Computed values

formula & symmetry & case & theory & result \\
\hline
rhombohedral Li$_{4}$NI & R-3m & at the lattice parameters of Li$_{4}$NBr & DFT-HSE06 & mean distance to the closest neighbouring atom 2.072 Å; mean bond length between the I site and its 6 nearest neighbours 2.662 Å \\
PbGe3O8 & P2/m & on the lattice of SnGe3O8 & DFT-r2SCAN & mean distance to the closest neighbouring atom 1.880 Å; mean bond length between the Pb site and its 6 nearest neighbours 2.095 Å \\
tetragonal Ga$_{2}$GeSe & I-42d & at the lattice parameters of Ga$_{2}$GeS & DFT-r2SCAN & mean distance to the closest neighbouring atom 2.399 Å; mean bond length between the Se site and its 4 nearest neighbours 2.494 Å \\
cubic TiAgNiAl & F-43m & at the lattice parameters of TiRhNiAl & DFT-r2SCAN & mean distance to the closest neighbouring atom 2.590 Å; mean bond length between the Ag site and its 8 nearest neighbours 2.590 Å \\